Simulation summary

[PBE] Ag2YBiS4 (R-3m, #166): density of states effective mass of holes mdh = 3.949 mₑ, splitting between the top two valence bands at the VBM = 0.64 eV